Simulation summary

According to r2SCAN+rVV10, a single Cu adatom on Mo(110)-(2×1)-O with 0.5 ML of O in threefold hollow sites has an adatom–Mo bond length (shortest) at the most stable site of 2.54 Å, a Δz from the clean surface's topmost atom, at the most stable binding site of 0.79 Å, a Bader charge q in the most favorable site of -0.01 e and an absolute value of the Hirshfeld-projected spin moment on the adatom, most stable site of 0.00 μB.